Calculated properties

rutile germanium dioxide (P42/mnm), N incorporated on the O sublattice, charge state -1, free-carrier scattering neglected, defect concentration 1 × 10²⁰ cm⁻³; PBEsol (partly with r²SCAN force constants) + T-matrix and Boltzmann transport (remark: the same calculation in r2SCAN missed its lab check on dopants that give free carriers; the defect's scattering is probably a little low); phonon thermal conductivity normal to the c-axis at 300 K 35.6 W/(m K); lattice thermal conductivity along the c axis at 300 K 57.9 W/(m K)
monoclinic gallium oxide, F incorporated on the O sublattice, threefold-coordinated O site with two octahedral Ga neighbors, charge state +1, free-carrier scattering neglected, defect concentration 1×10²⁰ cm⁻³, directionally averaged; HSE06 (partly with r²SCAN force constants) + T-matrix and Boltzmann transport (remark: the same calculation in r2SCAN missed its lab check on dopants that give free carriers; the defect's scattering is probably a little low); lattice thermal conductivity at 300 K with a boundary scattering length of 20 nm 5.32 W/(m K); lattice thermal conductivity at 300 K with a boundary scattering length of 100 nm 8.46 W/(m K); lattice thermal conductivity at 300 K with a boundary scattering length of 1000 nm 12.7 W/(m K)
β-silicon nitride (P63/m), Sc incorporated on the Si sublattice, charge state -1, free-carrier scattering neglected, defect concentration 1 × 10²⁰ cm⁻³, directionally averaged; HSE06 (partly with r²SCAN force constants) + T-matrix and Boltzmann transport (remark: the same calculation in r2SCAN missed its lab check on dopants that give free carriers; the defect's scattering is probably a little low; this method makes the pure crystal's conductivity far too high); κ_lat at 300 K with the defect modeled as a pure force-constant perturbation 90.6 W/(m K)
sapphire (alumina), Hf incorporated on the Al sublattice, charge state +1, free-carrier scattering neglected, directionally averaged; r²SCAN + T-matrix and Boltzmann transport (remark: this method missed its lab check on dopants that give free carriers; the defect's scattering is probably a little low; may not be converged in the phonon mesh); lattice thermal conductivity κL (300 K, 1e17 defects/cm³) 39.5 W/(m K); phonon thermal conductivity at 300 K and a defect density of 1 × 10¹⁸ cm⁻³ 39.0 W/(m K); κph (T = 300 K, n_def = 1 × 10¹⁹ cm⁻³) 36.3 W/(m K); lattice contribution to the thermal conductivity at 300 K with 1 × 10²⁰ defects per cm³ 26.6 W/(m K); κL at 300 K with 1 × 10²¹ defects/cm³ 11.2 W/(m K)